{"formula": "N3 Si1 Ti4", "sg": "No. 194", "xc": "PET-OMat-S (machine-learned potential)", "arithmetic mean of the Voigt and Reuss shear moduli [GPa]": 127.5, "polycrystalline Young's modulus (Hill) [GPa]": 320.8, "elastic stiffness constant C11 [GPa]": 368.7, "elastic stiffness constant C12 [GPa]": 134.4, "elastic stiffness constant C13 [GPa]": 154.1, "elastic stiffness constant C33 [GPa]": 362.2}
{"formula": "Te", "sg": "Pm-3m", "xc": "rSCAN", "electronic density of states near the Fermi level (within about 0.2 eV) [states/eV per atom]": 0.543, "Fermi velocity averaged over the Fermi surface [10⁵ m/s]": 16.12}
{"formula": "Hg2CrOF5", "sg": "P31", "xc": "PBE+U", "maximum spin magnetic moment on a single atom [μ_B]": 2.920}
{"formula": "Hf1 S1 Se1", "sg": "No. 10", "case": "-3% biaxial strain in the (100) plane", "xc": "MACE-MPA-0+D3(BJ) (machine-learned potential)", "energy relative to the unstrained structure [meV per atom]": 21.53, "mean in-plane stress σ∥ (positive = tensile) [GPa]": -5.370}